Computed values

Calculations on the reaction O-[C3H9Si]* + HfI4 → O-HfI3* + [C3H9Si]I at a full inhibitor layer of (dimethylamino)trimethylsilane (bound by SiMe3(NMe2) + H* → SiC3H9* + C2H7N; 2.8 per nm²), less one molecule per cell, on amorphous SiO2 surface with an OH density of 4.1 nm⁻² (1.45 nm² surface unit cell) with r²SCAN+rVV10 (remark: an unconfirmed saddle; one patch of a glass that a learned potential made; the slab has a lower form) yield a Bader charge of the reacting O atom at the transition state of -1.53 e, a Bader charge of the reacting Si atom at the transition state of 2.80 e, a Bader charge of the reacting Hf atom at the transition state of 2.18 e and a Bader charge of the reacting I atom at the transition state of -0.55 e.